First-principles data

Calculations on Ga3AlS4Te2 in Cm with WC yield a volume per atom of 25 A^3/atom.